DFT results

Task: estimate the HSE06 result for Mg2ZnCdO4 [I-4, #82].
Answer: ρ_calc 4.695 g cm⁻³, ⟨dNN⟩ 1.999 Å, unit-cell parameter a 4.695 Å, length of lattice vector c 9.319 Å, average nearest-neighbor distance around Cd (CN = 4) 2.179 Å and average nearest-neighbor distance around Zn (CN = 4) 2.000 Å

Q: What does HSE06 give for Mn2CoZn [P4mm, #99] (at 2.5 GPa)?
A: The calculated E_gap is 0.00 eV.

Task: estimate the r²SCAN result for Na2AcYS4 [P2/m].
Answer: unit-cell parameter a 7.077 Å, b-axis length 4.166 Å, length of lattice vector c 7.247 Å, ρ_calc 4.053 g cm⁻³, ⟨dNN⟩ 2.855 Å and lattice parameter β (conventional cell) 110.0 degrees

Q: What does PET-MAD-S 1.6 (machine-learned potential) give for ScGeTe [P4/nmm, #129] (remark: without LO-TO splitting)?
A: The top zone-centre optical mode is 201 cm-1.